| Formula | Symmetry | System | experiment | Method | Result |
|---|---|---|---|---|---|
| ordered PdIn<sub>0.5</sub>Al<sub>0.5</sub> | No. 123 | - | - | N12 | min. optical phonon freq. at Γ (imag. as negative) 84.98 cm^-1 |
| CdHg<sub>5</sub>Se<sub>2</sub>Te<sub>4</sub> | No. 8 | - | - | MACE-MPA-0 (machine-learned potential) | min. optical phonon freq. at Γ (imag. as negative) 23.76 cm^-1 |
| Ti-Ru-Zn compound Ti<sub>2</sub>RuZn | No. 123 | - | - | PBEsol | min. optical phonon freq. at Γ (imag. as negative) 156.6 cm^-1 |
| 9R-barium ruthenium trioxide | No. 166 | - | - | PBEsol | min. optical phonon freq. at Γ (imag. as negative) 53.31 cm^-1 |
| Al-Zr-Zn compound Al<sub>2</sub>Zr<sub>2</sub>Zn | No. 139 | - | - | PBEsol | min. optical phonon freq. at Γ (imag. as negative) 112.6 cm^-1 |
| AlAs<sub>2</sub>In<sub>3</sub>P<sub>2</sub> | No. 35 | - | - | r2SCAN | min. optical phonon freq. at Γ (imag. as negative) 60.01 cm^-1; κ<sub>l</sub>,avg (300 K) 19.85 W/(m K); average κ<sub>L</sub> at 300 K (isotopically pure) 19.90 W/(m K) |
| BrCs<sub>2</sub>I<sub>3</sub>Sn | No. 71 | - | - | r²SCAN+D3(BJ)-ATM | min. optical phonon freq. at Γ (imag. as negative) 21.04 cm^-1 |
| W3Zn2CdGa6 | Fmmm | - | - | r2SCAN | min. optical phonon freq. at Γ (imag. as negative) 61.73 cm^-1 |
| cesium indium cadmium bromide CsInCdBr<sub>6</sub> | No. 149 | - | - | r2SCAN | min. optical phonon freq. at Γ (imag. as negative) 36.27 cm^-1 |
| HgMg3SeTe3 | P3m1 | - | - | r2SCAN | min. optical phonon freq. at Γ (imag. as negative) 22.16 cm^-1 |
| Cs3La3S3Te2Se | Cm | - | - | HISS | min. optical phonon freq. at Γ (imag. as negative) 42.70 cm^-1 |
| Ge<sub>8</sub>PbSi<sub>3</sub> | No. 156 | shear strain of +2.25% between the [1-100] and [11-20] directions | - | MACE-MPA-0 (machine-learned potential) | min. optical phonon freq. at Γ (imag. as negative) 33.06 cm^-1 |
| La<sub>2</sub>N<sub>3</sub>OY<sub>2</sub> | No. 6 | - | - | r2SCAN | min. optical phonon freq. at Γ (imag. as negative) 102.0 cm^-1 |
| Ru-Ag-Cu compound Ru<sub>2</sub>AgCu<sub>3</sub> | No. 38 | P = 1.5 GPa | - | PBEsol | min. optical phonon freq. at Γ (imag. as negative) 65.14 cm^-1 |
| TiAgCu4 | F-43m | +1.5% shear strain between [001] and [110] | - | PET-OMat-S (machine-learned potential) | min. optical phonon freq. at Γ (imag. as negative) 87.17 cm^-1 |
| beryllium cadmium oxide BeCd<sub>3</sub>O<sub>4</sub> | No. 121 | - | - | r2SCAN | min. optical phonon freq. at Γ (imag. as negative) 83.27 cm^-1 |
| NaZnSeH | R-3m | -1.5% biaxial strain in the (11-20) plane | - | r2SCAN | min. optical phonon freq. at Γ (imag. as negative) 52.36 cm^-1; ⟨ε<sub>∞</sub>⟩ 4.637; n<sub>∞</sub> (orientational average) 2.153 |
| boron monophosphide | No. 187 | -1% uniaxial deformation along [1-100] | - | rVV10 | min. optical phonon freq. at Γ (imag. as negative) 37.00 cm^-1 |
| lanthanum molybdenum selenide La<sub>6</sub>MoSe<sub>12</sub> | No. 148 | - | - | PBEsol | min. optical phonon freq. at Γ (imag. as negative) -107.7 cm^-1 |
| lutetium sesquioxide | No. 164 | P = 8 GPa | Lu2O3 (C, Ia-3) at ambient pressure: refractive index 1.927 (at 589 nm); Lu2O3 (Ia-3) at ambient pressure: electronic permittivity 4 | r2SCAN | min. optical phonon freq. at Γ (imag. as negative) 109.8 cm^-1; ⟨ε<sub>∞</sub>⟩ 4.276; n<sub>∞</sub> (orientational average) 2.068; optical anisotropy Δn (n<sub>e</sub> − n<sub>o</sub>) -0.040 |
| La3SbTe2 | Immm | - | - | PBEsol | min. optical phonon freq. at Γ (imag. as negative) 51.77 cm^-1 |
| wurtzite magnesium telluride | No. 186 | -1% uniaxial deformation along [11-20] | - | PBEsol | min. optical phonon freq. at Γ (imag. as negative) 35.72 cm^-1; ⟨ε<sub>∞</sub>⟩ 5.599; n<sub>∞</sub> (orientational average) 2.366 |
| H<sub>2</sub>ILa | No. 166 | shear strain of +3% between the [11-20] and [1-100] directions | - | PET-MAD-S 1.6+D3(BJ) (machine-learned potential) | min. optical phonon freq. at Γ (imag. as negative) 34.25 cm^-1 |
| AgAsCl<sub>6</sub>Fr<sub>2</sub> | No. 225 | under biaxial strain of +2.4% in the (001) plane, other dimensions fixed | - | r2SCAN | min. optical phonon freq. at Γ (imag. as negative) 23.40 cm^-1; ⟨ε<sub>∞</sub>⟩ 4.283; n<sub>∞</sub> (orientational average) 2.070; optical anisotropy Δn (n<sub>e</sub> − n<sub>o</sub>) 0.047 |
| In<sub>2</sub>S<sub>4</sub>Te | No. 12 | - | - | r²SCAN+D3(BJ) | min. optical phonon freq. at Γ (imag. as negative) -63.05 cm^-1 |
| magnesium zinc oxide MgZn<sub>2</sub>O<sub>3</sub> | No. 36 | - | - | PBEsol | min. optical phonon freq. at Γ (imag. as negative) 103.3 cm^-1; ⟨ε<sub>∞</sub>⟩ 4.084; n<sub>∞</sub> (orientational average) 2.021 |
| hcp argon | No. 194 | P = 8 GPa | - | HSE06+D3 | min. optical phonon freq. at Γ (imag. as negative) 83.35 cm^-1 |
| Zr-Rh-Li compound ZrRh<sub>2</sub>Li | No. 123 | shear strain of +3.6% between the [110] and [001] directions | - | HSE12 | min. optical phonon freq. at Γ (imag. as negative) 131.6 cm^-1 |
| ordered Ga<sub>0.5</sub>In<sub>0.5</sub>Se | No. 160 | - | - | PET-MAD-S 1.6 (machine-learned potential) | min. optical phonon freq. at Γ (imag. as negative) 56.30 cm^-1 |
| lanthanum yttrium scandium antimonide La<sub>3</sub>YSc<sub>4</sub>Sb<sub>4</sub> | No. 107 | shear strain of +1.8% between the [001] and [100] directions | - | PBEsol | min. optical phonon freq. at Γ (imag. as negative) 72.12 cm^-1 |
| tin oxide Sn<sub>4</sub>O | No. 221 | - | - | r2SCAN | min. optical phonon freq. at Γ (imag. as negative) -205.6 cm^-1 |
| Hf-Li-Cu-Zn compound HfLi<sub>3</sub>CuZn | No. 160 | - | - | PBEsol | min. optical phonon freq. at Γ (imag. as negative) 93.12 cm^-1 |